At the r2SCAN+DMFT at 600 K with a fixed double counting level, MnCo3Al2 (P4/mmm) shows a daylight transmittance of a metal's 10 nm film by DMFT of 24 %, a paramagnet's gap in DMFT's optics of 0.0 eV, a weight of the conductivity under 0.5 eV by DMFT, as a share of the bands' of 67 %, an absorption coefficient at 5000 nm by DMFT of 22.0 per μm, a reflectance at 5000 nm by DMFT of 80 % and a solar absorptance of a flat surface by DMFT of 42 %.

According to r2SCAN+DMFT at 600 K with no U on the anions and a fixed double counting, FeCoP2 (P21/c) has a daylight transmittance of a metal's 10 nm film by DMFT of 27 %, a paramagnet's gap in DMFT's optics of 0.0 eV, a weight of the conductivity under 0.5 eV by DMFT, as a share of the bands' of 96 %, an absorption coefficient at 5000 nm by DMFT of 8.7 per μm, a reflectance at 5000 nm by DMFT of 55 % and a solar absorptance of a flat surface by DMFT of 51 %.

According to r2SCAN+DMFT at 600 K with no U on the anions and a fixed double counting, Fe5AlS8 (P3m1, trigonal) has a daylight transmittance of a metal's 10 nm film by DMFT of 54 %, a paramagnet's gap in DMFT's optics of 0.0 eV, a weight of the conductivity under 0.5 eV by DMFT, as a share of the bands' of 90 %, an absorption coefficient at 5000 nm by DMFT of 18.8 per μm, a reflectance at 5000 nm by DMFT of 75 % and a solar absorptance of a flat surface by DMFT of 58 %.